First-principles data

With the mean of r²SCAN and BEEF-vdW, we obtain for O adsorbed on monolayer Pt on Ir(111) after exposure to 10 L of O2 at 450 K an E_ad of the most recently adsorbed O atoms of -0.636 eV and an average oxygen chemisorption energy of -0.567 eV.